Calculated properties

the reaction MoI* + H* → Mo* + HI* on Mo/Si-terminated tetragonal MoSi2(110) was studied in rev-vdW-DF2 (remark: this method missed its lab check; no saddle, and the path may rise further), where its energy of the highest point on the proposed path relative to the reactants adsorbed separately equals 1.78 eV.